Eu₂O₂Se in P3̄m1, -1% [112̄0] uniaxial strain; HSE; volume 18.2 Å³/atom
CdPb₂S₃ in Immm, ε_biax = +4.5% in the (001) plane; HSE; volume 25.9 Å³/atom
Cs2SF4Cl2 in I4/m; mBEEF; volume 28.2 Å³/atom
AsC₂SiTa₄ in P6̄m2; LDA; volume 13.4 Å³/atom
CGeSn₂ in Fmm2; GGA-PBEsol; volume 24.5 Å³/atom
Al₂CuNi in Fm3̄m; PET-OMat-S (machine-learned potential); volume 12.5 Å³/atom
BaCuGe3 in I4mm; rev-vdW-DF2; volume 22.3 Å³/atom
In4As3Bi in P-43m; r²SCAN; volume 30.8 Å³/atom
rock-salt MgSe in Fm-3m, -3% uniaxial strain along [111]; HSE; volume 20.0 Å³/atom
NaSSeY in R3m; HISS; volume 24.1 Å³/atom
CaZn in Pm3̄m; HSE; volume 25.6 Å³/atom
AlCr in Cmcm; GGA-PBEsol; volume 12.9 Å³/atom